Simulation summary

HSE06 hybrid DFT run on Ti5RuFe4 [P4/mmm], (110) surface, 4.2 Å film finished: workfunction = 4.28 eV
DFT (PBEsol) run on Zr2CoGe [P21/m], (010) surface, 11.2 Å film finished: workfunction = 3.84 eV
r2SCAN+SOC run on LaAu₂GaSn [P4/nmm], (100) surface plane, 9.1-Å-thick slab finished: workfunction = 4.10 eV
DFT-LDA run on Cr₂AgS₄ [C2/m], (001) surface plane, 10.5-Å-thick slab finished: workfunction = 5.37 eV
DFT (PBEsol) run on HfZr₂Rh₃, (001) slab, ~15 Å thick, indexed on the ordered crystal's axes finished: workfunction = 3.94 eV
v2-sregTM run on Sc₂RhPd [P4/mmm], (110) surface plane, 11.3-Å-thick slab finished: workfunction = 3.97 eV
HSEsol run on SiS, neutral S-on-Si antisite in a sheet, 48-atom cell (remark: doubtful: this k-mesh is coarse for a metal) finished: workfunction = 6.11 eV
HISS run on MgWRh2 [P4/mmm], (110) surface, 4.0 Å film finished: workfunction = 4.51 eV
HISS run on Ca₂Pd₆Si [R-3m], (0001) surface plane, 15.1-Å-thick slab finished: workfunction = 4.36 eV
WC run on Hf2Zr7 [P-62m], (10-10) surface, 14.9 Å film finished: workfunction = 3.59 eV
r2SCAN meta-GGA run on Au4In3Sb3 [P3m1], (11-20) surface, 9.1 Å film finished: workfunction = 4.39 eV
r2SCAN+SOC run on YB₆ [Pm-3m], (110) surface plane, 11.5-Å-thick slab finished: workfunction = 5.18 eV; vs experiment: YB6 (Pm-3m): work function = 2.2 eV (apparent (Richardson) work function, thermionic emission)
r2SCAN meta-GGA run on Ca₃Al₂Si₂ [Immm], (010) surface plane, 11.1-Å-thick slab finished: workfunction = 3.48 eV
HSE06 hybrid DFT run on Sc₄Ge₂O [I4/mmm], (100) surface plane, 6.2-Å-thick slab finished: workfunction = 3.43 eV
DFT (PBEsol) run on Nb5Se4 [I4/m], (110) surface, 13.9 Å film finished: workfunction = 3.70 eV
DFT (PBEsol) run on TaH₂, (111) slab, about 10 Å thick, with oxygen in place of the outermost hydrogen finished: workfunction = 4.89 eV
r2SCAN meta-GGA run on La2Y3 [R-3m], (11-20) surface, 3.6 Å film (remark: doubtful: the cells may differ in a second way, such as a distortion that only some of them made, so their differences needn't come from the stated change) finished: workfunction = 2.67 eV
DFT (PBEsol) run on HfGe₂BiO₈, (100) slab, about 10 Å thick, with sulfur in place of the outermost oxygen finished: workfunction = 6.18 eV
r2SCAN meta-GGA run on Sc2PBi [R-3m], (11-20) surface, 9.5 Å film finished: workfunction = 4.24 eV
r2SCAN meta-GGA run on HfAgZn [P-62m], (10-10) surface plane, 6.7-Å-thick slab finished: workfunction = 4.27 eV
r2SCAN meta-GGA run on Au₃Ag₂CuIn₂ [Cm], (010) surface plane, 4.5-Å-thick slab finished: workfunction = 4.69 eV
r2SCAN meta-GGA run on Ir₃Ni [I4/mmm], (100) surface plane, 5.6-Å-thick slab finished: workfunction = 5.39 eV
DFT-LDA run on ZrCuSn [Pnma], (010) surface, 4.3 Å film finished: workfunction = 4.28 eV
WC run on Sr₃Mg₂Au₃Sn [Amm2], (010) surface plane, 6.7-Å-thick slab finished: workfunction = 2.00 eV